Computed values

1. Al1 Mn3 Nb2(10-10) [P63/mmc, #194], 8.3 Å thick layer: HSE (remark: doubtful) vacuum work function 4.30 eV
2. Al1 Ba1 Ga1(100) [P4/nmm, #129], 6.7 Å thick layer: HSE vacuum work function 2.86 eV
3. Hf2Ti4In2C [I4/mmm], (101) surface, 19.6 Å film: DFT-LDA vacuum work function 4.16 eV
4. Mg3Au2Ag2 [R-3m], (10-11) surface, 11.7 Å film: DFT-LDA vacuum work function 3.94 eV
5. Hf1 Ni1 Si2(100) [P4/nmm, #129], 14.6 Å thick layer: GGA-PBEsol vacuum work function 4.42 eV
6. Al1 La1 Si2(11-20) [P-3m1, #164], 8.3 Å thick layer: r²SCAN+SOC vacuum work function 3.47 eV
7. Au1 Mg2 Rh1(110) [Fm-3m, #225], 8.9 Å thick layer: r²SCAN+SOC vacuum work function 4.24 eV
8. 1T-Ta2CS2, two-dimensional (2D) nanosheet, 1-layer slab: rVV10 vacuum work function 5.53 eV
9. PtCu4 [I4/m], (001) surface, 7.4 Å film: r²SCAN (remark: doubtful: the k-mesh, or the interpolation on it, may be too coarse) vacuum work function 4.78 eV
10. Sr3Ga4 [Immm], (010) surface, 11.8 Å film: GAM vacuum work function 2.98 eV
11. Au1 Sc1 Sn1(10-10) [P63mc, #186], 7.8 Å thick layer: HSEsol vacuum work function 4.44 eV
12. Al1 Si2 Y1(10-11) [P-3m1, #164], 16.9 Å thick layer: r²SCAN vacuum work function 4.29 eV
13. O1 Y1(10-10) [R-3m, #166], 10.3 Å thick layer: GGA-PBEsol vacuum work function 3.02 eV
14. Pd1 Pt1 Se1 Te3, two-dimensional (2D) nanosheet: BEEF-vdW (remark: doubtful) vacuum work function 5.50 eV
15. Al1 Ge1 Te3, neutral vacancy on the Al sublattice in a sheet, simulation box of 40 atoms: r²SCAN+D3(BJ) vacuum work function 5.48 eV
16. Au3 In4 Sn2(100) [I-4m2, #119], 7.0 Å thick layer: r²SCAN (remark: doubtful: the cell's symmetry or starting geometry may have kept it from a lower structure) vacuum work function 4.31 eV
17. HfPdCu [I4mm], (110) surface, 9.5 Å film: r²SCAN+SOC vacuum work function 4.34 eV
18. Au1 Ir2 La3 Mg3(10-10) [P-62m, #189], 13.1 Å thick layer: HSE vacuum work function 2.35 eV
19. Rh6 Ta7(10-11) [R-3m, #166], 4.4 Å thick layer: HSE vacuum work function 4.11 eV
20. Au2 Ga5(001) [C2/c, #15], 9.8 Å thick layer: r²SCAN vacuum work function 4.28 eV
21. Cu2 Ge2 Pr1(100) [I4/mmm, #139], 4.1 Å thick layer: PBEsol+SOC vacuum work function 4.09 eV
22. Fe7 V6(10-11) [R-3m, #166], 7.8 Å thick layer: GGA-PBEsol (remark: doubtful) vacuum work function 4.29 eV
23. Li1 O3 Ru1(11-20) [R-3c, #167], 5.1 Å thick layer: HSE vacuum work function 5.74 eV
24. Ag1 Pd2 Y4(10-11) [R-3m, #166], 12.6 Å thick layer: GGA-PBEsol vacuum work function 3.00 eV